Computed values

GGA-PBEsol run on SnGe7 (space group #160) finished: density of states within about 0.2 eV of the Fermi level = 0.054 states/eV per atom
GGA-PBE run on TiHfO4 (space group #65), with the lattice vectors of GeHfO4 (remark: without LO-TO splitting) finished: highest zone-center phonon = 822 cm⁻¹
r²SCAN run on Ni3Pd (space group #225), under an applied pressure of 7.5 GPa finished: volume = 11.4 Å³ per atom
GGA-PBE run on BaAu4Bi2 (space group #166), (0001) plane strained biaxially by -1% finished: density of states within about 0.2 eV of the Fermi level = 0.344 states/eV per atom, energy relative to the unstrained cell = 1.358 meV/atom, mean in-plane stress, positive in tension = -0.712 GPa